Simulation summary

the gas-phase reaction Sn(NEt2)4 + H2O → Sn(NEt2)3(OH) + HNEt2 | ωB97M-V//PBE0-D3(BJ) (remark: not checked against measurements) | enthalpy of reaction at 298 K: -31.6 kJ/mol | Gibbs free energy of reaction at 298 K and 1 bar: -48 kJ/mol | Gibbs free energy of reaction at 500 K and 1 bar: -59 kJ/mol | Gibbs free energy of reaction at 700 K and 1 bar: -71 kJ/mol
gas-phase protolysis InCp + HCOOH → In(HCOO) + CpH | CCSD(T)//ωB97X-D3(BJ) | ΔH_rxn at 298 K: 5.0 kJ/mol
gas-phase reaction CHF3 → CF2 + HF | ωB97M(2)//PBE0-D3(BJ) (remark: not checked against measurements) | enthalpy of reaction at 298 K: 231.8 kJ/mol
gas-phase addition of NH₃ to MoO₂I₂ to form MoO(NH₂)(OH)I₂ | CCSD(T)//ωB97X-D3(BJ) (remark: not checked against measurements) | ΔH_rxn at 298 K: 30.9 kJ/mol
gas-phase reaction HF + SiCl(OSiH3)3 → HCl + SiF(OSiH3)3, second reactant: a molecular model of a chloride; surface modeled: silica | CCSD(T)//ωB97X-D3(BJ) (remark: not checked against measurements) | ΔH_rxn at 298 K: -54.6 kJ/mol
gas-phase reaction Ge(NEt2)4 + H2S → Ge(NEt2)3(SH) + HNEt2 | ωB97M(2)//PBE0-D3(BJ) (remark: not checked against measurements) | enthalpy of reaction at 298 K: -40.4 kJ/mol
gas-phase reaction MoOBr2 → MoOBr + Br | RPBE//PBE0-D3(BJ) (remark: not checked against measurements) | enthalpy of reaction at 298 K: 353.7 kJ/mol
In(CH₃)₃ + BCl₃ → In(CH₃)₂Cl + BCl₂CH₃ (gas-phase ligand exchange) | PBE0-D3(BJ)//ωB97X-D3(BJ) (remark: not checked against measurements) | ΔH_rxn at 298 K: -104.6 kJ/mol
gas-phase reaction BH2Br → BBr + H2 | RPBE//PBE0-D3(BJ) (remark: not checked against measurements) | enthalpy of reaction at 298 K: 259.0 kJ/mol
the gas-phase reaction Co(iPr-amd)2 + H2O → Co(OH)(iPr-amd) + HiPr-amd, iPr-amd: N,N'-diisopropylacetamidinato | ωB97M-V//PBE0-D3(BJ) (remark: not checked against measurements) | enthalpy of reaction at 298 K: 69.2 kJ/mol | Gibbs free energy of reaction at 298 K and 1 bar: 51 kJ/mol | Gibbs free energy of reaction at 500 K and 1 bar: 37 kJ/mol | Gibbs free energy of reaction at 700 K and 1 bar: 22 kJ/mol
BBr₃ + Zn(C₂H₅)₂ → BBr₂CH₂CH₃ + Zn(C₂H₅)Br (gas-phase ligand exchange) | PBE0-D3(BJ)//ωB97X-D3(BJ) (remark: not checked against measurements) | ΔH_rxn at 298 K: -139.2 kJ/mol
gas-phase reaction PH2Br → PH + HBr | PBE0-D3(BJ) (remark: not checked against measurements) | enthalpy of reaction at 298 K: 230.2 kJ/mol | ΔrS(298 K, 1 bar): 127 J/(mol K)
the gas-phase reaction Si(CH3)3(N(C(CH3)(NCH(CH3)2))(CH(CH3)2)) → Si(CH3)3(N(C(CH3)(NCHCH3))(CH(CH3)2)) + CH3 | ωB97M(2)//PBE0-D3(BJ) (remark: not checked against measurements) | enthalpy of reaction at 298 K: 321.4 kJ/mol
protonolysis reaction ZrCl₄(g) + H₂O₂(g) → Zr(OOH)Cl₃(g) + HCl(g) | CCSD(T)//ωB97X-D3(BJ) (remark: the same calculation in ωB97M-V missed its lab check on transition metals' reaction enthalpies) | ΔH_rxn at 298 K: -7.0 kJ/mol
gas-phase reaction BH2OH → BHOH + H | r²SCAN-D4//PBE0-D3(BJ) (remark: not checked against measurements) | enthalpy of reaction at 298 K: 413.8 kJ/mol
gas-phase reaction AlMe2(tBu) → AlHMe2 + Me2C=CH2 | ωB97M-V//PBE0-D3(BJ) in PySCF (remark: not checked against measurements) | enthalpy of reaction at 298 K: 88.1 kJ/mol
ZrCl₄ + Zn(C₂H₅)₂ → Zr(C₂H₅)Cl₃ + Zn(C₂H₅)Cl (gas-phase ligand exchange) | PW6B95-D3(BJ)//ωB97X-D3(BJ) (remark: not checked against measurements) | ΔH_rxn at 298 K: 17.0 kJ/mol
gas-phase reaction As(NMe2)3 → AsH(NMe2)2 + MeN=CH2 | PBE0-D3(BJ) (remark: not checked against measurements) | enthalpy of reaction at 298 K: 108.8 kJ/mol | ΔrS(298 K, 1 bar): 181 J/(mol K)
formation of SiCl₃ and H₂O from SiHCl₃ and OH via gas-phase abstraction | PBE0-D3(BJ)//ωB97X-D3(BJ) | ΔH_rxn at 298 K: -113.1 kJ/mol
gas-phase reaction GaMe2(NHEt) → GaMe2(NH2) + C2H4 | PBE0-D3(BJ) (remark: not checked against measurements) | enthalpy of reaction at 298 K: 79.6 kJ/mol | ΔrS(298 K, 1 bar): 155 J/(mol K)
gas-phase reaction Cd(OEt)2 → CdH(OEt) + MeCHO | CCSD(T)//PBE0-D3(BJ) (remark: not checked against measurements) | enthalpy of reaction at 298 K: 50.6 kJ/mol
gas-phase oxidative-addition pathway from RhCl(CO) + H₂O to RhH(OH)Cl(CO) | PBE0-D3(BJ)//ωB97X-D3(BJ) (remark: the same calculation in ωB97M-V missed its lab check on transition metals' reaction enthalpies) | ΔH_rxn at 298 K: -2.0 kJ/mol
the gas-phase reaction CH3CH2CH2CH3 → CH3CH2CH2 + CH3 | r²SCAN-D4//PBE0-D3(BJ) (remark: not checked against measurements) | enthalpy of reaction at 298 K: 336.7 kJ/mol
gas-phase reaction CH2CHC(O)CHCHCCH → CH2CHCO + CHCHCCH | ωB97M-V//PBE0-D3(BJ) (remark: not checked against measurements) | enthalpy of reaction at 298 K: 399.2 kJ/mol
gas-phase reaction Al(CH3)3 + cyclo[NHSiH2NHSiH2] → Al(NHSiH2NHSiH2CH3)(CH3)2, second reactant: a molecular model of a silazane ring of two Si; surface modeled: silicon nitride | ωB97M-V//ωB97X-D3(BJ) (remark: not checked against measurements; the new group bends back onto the metal, which a surface may not allow; a structure keeps a stray imaginary mode) | ΔH_rxn at 298 K: -164.2 kJ/mol | reaction free energy ΔG at 100 °C and 1 bar: -100.3 kJ/mol | reaction free energy ΔG at 200 °C and 1 bar: -83.5 kJ/mol | reaction free energy ΔG at 300 °C and 1 bar: -66.8 kJ/mol | reaction free energy ΔG at 400 °C and 1 bar: -50.4 kJ/mol
the gas-phase reaction WF6 + Si(OCH3)(OSiH3)3 → W(CH3O)F5 + SiF(OSiH3)3, second reactant: a molecular model of a methoxy group; surface modeled: silica | CCSD(T)//ωB97X-D3(BJ) (remark: not checked against measurements) | ΔH_rxn at 298 K: -60.1 kJ/mol
the gas-phase reaction SiMe3(OEt) → SiHMe3 + MeCHO | r²SCAN-D4//PBE0-D3(BJ) (remark: not checked against measurements) | enthalpy of reaction at 298 K: 168.1 kJ/mol
gas-phase abstraction Ru(PhEt)(chd) + H → Ru(cyclo[C(CHCH3)CHCHCHCHCH])(chd) + H2, PhEt: ethylbenzene, chd: 1,3-cyclohexadiene | r²SCAN-D4//ωB97X-D3(BJ) (remark: the same calculation in ωB97M-V missed its lab check on transition metals' reaction enthalpies) | ΔH_rxn at 298 K: -78.6 kJ/mol
gas-phase reaction Al(OiPr)3 + H2S → Al(OiPr)2(SH) + iPrOH | r²SCAN-D4//PBE0-D3(BJ) (remark: not checked against measurements) | enthalpy of reaction at 298 K: 25.7 kJ/mol
gas-phase reaction SiF(CH3)3 → Si(CH2)(CH3)2 + HF | CCSD(T)//PBE0-D3(BJ) (remark: not checked against measurements) | enthalpy of reaction at 298 K: 360.8 kJ/mol
gas-phase reaction SnI4 + H2S → SnI3(SH) + HI | ωB97M(2)//PBE0-D3(BJ) (remark: not checked against measurements) | enthalpy of reaction at 298 K: 48.5 kJ/mol
WF₆ + SiCl₄ → WClF₅ + SiCl₃F (gas-phase ligand exchange) | PW6B95-D3(BJ)//ωB97X-D3(BJ) (remark: not checked against measurements) | ΔH_rxn at 298 K: -16.4 kJ/mol